With SevenNet-0 (machine-learned potential), we obtain for Fe substituting for Rh in Ca2RhNiGe2 (P-4m2) (1 in 4) an energy of substitution of 1.3 eV.
Calculations on As1 Ga2 Sb1 (Cm, #8) with r²SCAN yield a calculated HOMO-LUMO gap of 0.000 eV.
Calculations on In substituting for Mg in Mg2VO4 (Fd-3m) (1 in 8) with HSE06 (remark: doubtful: the cells may be in different spin or electronic states, so their differences needn't come from the stated change) yield an energy of substitution of 4.1 eV.
Calculations on the (010) face of Be1 Se2 Zn1 (Pmc2₁, #26) (13.2 Å thick film) with MACE-MPA-0 (machine-learned potential) yield a γ_surf of 0.3 J/m².
With PBEsol, we obtain for the (010) face of Hg2 In1 Se1 (C2/m, #12) (10.2 Å thick film) (remark: doubtful: the gap is so narrow that the bands may be crossed or inverted) a calculated minimum direct band gap of 0.284 eV.
Calculations on the neutral Hf vacancy (V_Hf) in Hf1 Mg1 Pt2 Sb2 (Fdd2, #43) (pure-element reservoirs, 24-atom supercell) with PET-OMAD-S (machine-learned potential) yield an E_form of 2.9 eV.
Calculations on PdNiCu2 (R-3m) with HSE06 yield a near-Fermi-level density of states (DOS, window half-width ≈ 0.2 eV) of 0.257 states/eV per atom, a spin polarization near the Fermi level of -3.43 % and a maximum local spin moment of 1.141 μ_B.
With PBEsol, we obtain for the (010) face of Ag1 Ga1 Se3 Zn1 (Cm, #8) (10.0 Å thick film) an electron affinity (EA) of 4.2 eV.
Calculations on the (100) face of Ca2 In1 Ir2 (P4/mbm, #127) (6.9 Å thick film) with r2SCAN+SOC yield an E_vac − E_F of 2.9 eV.
Calculations on Hg2Zn3Te5 (R3m) with LDA (remark: doubtful: it includes the strain energy of another functional's geometry) yield a ΔE_f of -0.1 eV atom⁻¹.
With HSE06, we obtain for a (010) slab of Fe2 Si4 Zr3 (ca. 8 Å thick, in the ordered crystal's own setting, outermost Fe sites occupied by Mn) (remark: doubtful) an E_vac − E_F of 4.2 eV.
With rev-vdW-DF2, we obtain for a (010) slab of Ge1 Ni2 V1 (ca. 8 Å thick, in the ordered crystal's own setting, outermost Ni sites occupied by Pt) a near-Fermi-level density of states (DOS, window half-width ≈ 0.2 eV) of 0.742 states/eV per atom.